[HSE06] ZrO₂:(Ba,Mo) in the polar Pca2₁ phase, on 3.12% and 3.12% of cation sites respectively, zero stress, single Zr₃₀BaMoO₆₄ SQS, single domain, axis 1 ∥ long axis, axis 3 ∥ P (fluorite reference) (remark: not checked against measurements): stiffness coefficient C44 = 77 GPa, stiffness coefficient C55 = 50 GPa, stiffness coefficient C66 = 93 GPa
[PBE0-D3(BJ)/SMD//B3LYP-D4] the aqueous cleavage of the Si-Sb bond of SiH2(OH)-SbH2 (a cluster model of antimony-doped silicon) by HF with H3O⁺, 3 further explicit waters, etchant at 1 mol/L, its parts already together, associative path (remark: this method missed its lab check): Gibbs free energy barrier at 25 °C (largest rise from the reactants or any preceding minimum) = 79.4 kJ/mol, log10 of the per-bond transition state theory rate in s⁻¹ at 25 °C with 1 M preformed etchant complex = -1.1
[r2SCAN] germanium (Ge), Si_Ge-Liᵢ, +1 charge state, lattice parameters fixed at experimental values: average partial charge from Bader analysis of 2 germanium atoms 2.0 Å away from the defect center = -0.21 e, average partial charge from Bader analysis of 4 germanium atoms 3.2 Å away from the defect center = -0.07 e, average partial charge from Bader analysis of 2 germanium atoms 3.4 Å away from the defect center = -0.07 e, average partial charge from Bader analysis of 2 germanium atoms 3.5 Å away from the defect center = -0.14 e, Bader partial charge q on one germanium atom lying 4.3 Å from the defect center = -0.07 e, average partial charge from Bader analysis of 3 germanium atoms 5.1 Å away from the defect center = 0.01 e
[r2SCAN on HSE06 geometries] cubic Y2O3 (Ia-3), Sb on Y's site, charge +1, spin 1/2, on the Y site with 6 O at a mean 2.28 Å, about C3 symmetry, nucleus: Y with 6 O at 2.24 to 2.36 Å, 3.52 Å from the atom with the most spin, mean of 3 alike (remark: this charge is never the stable one): local spin population from Voronoi analysis = 0.006 electrons
[PBEsol] wurtzite ZnO with Sc on 12.5% of the cation sites and compensating vacancies on 6.25% of the cation sites, stress-free, one quasi-random Zn39Sc6O48 cell, uniform polarization reversal through the layered hexagonal structure: half the switched polarization along c = 69.6 μC/cm2
[r2SCAN on r2SCAN+rVV10 geometries] amorphous-phase Ta₃N₅, reaction Ta-N + HBr → Ta-Br + H-N of one molecule with one Ta-N bond, for a single typical 2.12 Å bond, target Ta 6-fold coordinated by N, leaving N 4-fold by Ta at 88°, 99° and 171° to the bond (remark: the same calculation in r2SCAN+rVV10 missed its lab check on reaction energies; a learned potential made the glass; other bonds change too; the search is unsure in glasses with a metal): energy change on reaction, starting from the free gas and the gas-free glass (negative when favoured) = 2.64 eV
[TASK on r2SCAN geometries] bulk GaP (F-43m) in which 3.12% of the phosphorus sites are occupied by silicon (impurity density 7.7×10²⁰ cm⁻³), regularly spaced neutral dopants, constrained to the pristine r2SCAN cell, no SO coupling (remark: not checked against measurements): L-valley offset from the conduction band edge in the undoped material = 0.232 eV, change from undoped to doped in the band-edge-referenced energy of the L conduction valley = 0.013 eV, Γ-valley offset from the conduction band edge in the undoped material = 0.797 eV, doping-induced shift of the Γ valley relative to the conduction band edge = 0.071 eV
[ωB97M-V/SMD//B3LYP-D4] Si-O bond cleavage of Si(OH)₂-O in ring Si(OH)₂O(SiH₂O) (strained-SiO₂ cluster model) by H2O with NH₃ assistance, in aqueous solution, 3 added explicit waters, c(etchant) = 1 mol/L, associative path instead of the lowest path located (remark: this method missed its lab check): Gibbs free energy barrier at 25 °C (largest rise from the reactants or any preceding minimum) = 24.6 kJ/mol
[RPBE ΔSCF on r2SCAN+rVV10 geometries] clean NiSi(010) slab (Miller indices referred to the Pnma cell with b shortest), N atom (bonded to 2 C and Ta, and to Si of the surface) of intact adsorbed Ta(NtBu)(NEt2)3, areal coverage of 0.44 per square nanometer (remark: its lab check passed, but had no case like this; the thin slab distorts; the surface is metastable, as it has a lower form): binding energy of the N 1s photoemission line (zero at the Fermi level, calibrated using one measured line) = 399.26 eV
[HSE06 on r2SCAN geometries] a-GaZnO (Ga:Zn = 1:1), Zn atom (bonded to 4 O and 1 H; to 4 O without the defect; 1.79 Å from the defect) at interstitial H (charge -1; as H on metal; nearest metals Zn at 1.6 Å, Zn at 1.8 Å, Ga at 2.8 Å, Zn at 2.9 Å and Zn at 2.9 Å) (remark: such values missed their lab check; a learned potential made the glass; usually not the lowest form at this charge): C_Q (e²qQ/h) of ⁶⁷Zn = 25.6 MHz
[r2SCAN molecular dynamics] WSe2, recoiling W atom, 2H polytype, bonded to 6 Se, 150-atom cell at 0 K, at r2SCAN+rVV10's lattice, kicked along [-1 0.52 0.48 0.11], 36° from pointing at a bonded neighbour, on a line that passes 0.9 Å from the W atom 3.2 Å ahead, one trajectory after a recoil of 51.4 eV: recoil atom displacement after 9.07 fs = 0.66 Å, recoil atom displacement after 12.32 fs = 0.88 Å, recoil atom displacement after 19.32 fs = 1.32 Å, recoil atom displacement after 27.46 fs = 1.75 Å, recoil atom displacement after 43.53 fs = 2.25 Å, recoil atom displacement after 62.25 fs = 2.54 Å
[r2SCAN] titanium (Ti) (P6₃/mmc), freestanding 1.78-nm-thick (101̄1)-oriented thin film, 16 atomic planes, top and bottom Ti-terminated and truncated 0.37 Å above the next plane, [112̄3̄] transport at 300 K (remark: not checked against measurements; magnetic here, unlike the bulk, perhaps spuriously; functionals differ widely on its moments): Sharvin conductance per unit width with EF shifted by -0.2 eV = 9.51 G₀/nm, Sharvin conductance per unit width with EF shifted by -0.1 eV = 8.53 G₀/nm, Sharvin conductance per unit width with EF shifted by +0.1 eV = 8.88 G₀/nm, Sharvin conductance per unit width with EF shifted by +0.2 eV = 10.8 G₀/nm
[HSE06] C_i defect near the interface of nitrided SiO₂ on the (112̄0) face of 4H-SiC, 0.9 Å into the 4H-SiC from interface 2, bonded to 1 O at charge +2, bonded to 1 N + 3 Si at charge -2 (remark: one site in one model; its depth differs with its charge): net spin moment, q = +2 = 0.00 Bohr magnetons, distance from the C atom to its nearest bonded neighbor, O, in the +2 charge state = 1.142 Å, q_IAO(C), charge state +2 = 0.44 e
[binary-encounter-Bethe (BEB) theory on G0W0 levels//ωB97X-D3(BJ)] gaseous AsH2(OMe), name: methoxyarsine (remark: not checked against measurements): electron energy E_max at peak ionization cross section = 72 eV
[r2SCAN on HSE06 geometries] monoclinic hafnium dioxide (P2₁/c), In_Hf-Liᵢ, charge -1, spin 1/2, about C1 symmetry, nucleus: Hf with 7 O at 2.07 to 2.24 Å and 1 Li at 2.53 Å, with the most spin (remark: hardly checked against measurements for such a metal; this charge is never the stable one; the orbital term is left out, and may be large; the isotropic part lacks core polarization): Hf-177 isotropic HFCC = -30.1 MHz, ¹⁷⁷Hf anisotropic hyperfine parameter b (A∥ = a + 2b) = 5.97 MHz
[HSE06 on r2SCAN geometries] a-In–Ga–Zn–O with cation ratio In:Ga:Zn = 2:1:3, Zn atom (bonded to 4 O; 3.43 Å from the defect) at an O vacancy (charge +2; the missing O was bonded to 1 In, 1 Ga and 2 Zn; nearest metals Zn at 2.2 Å, Ga at 2.3 Å, Zn at 2.4 Å, In at 2.6 Å and Zn at 3.4 Å) (remark: such values missed their lab check; a learned potential made the glass; the sign means little, as η is near 1): C_Q (e²qQ/h) of ⁶⁷Zn = 18.7 MHz